Crystal; Symmetry; Functional; DOS near E_F (about ±0.2 eV) [states/eV per atom]; Spin polarization near E_F [%]; Largest single-site spin moment (m_max) [μB]
AlV3O6; R3; PBE; 0.696; 99.72; 1.872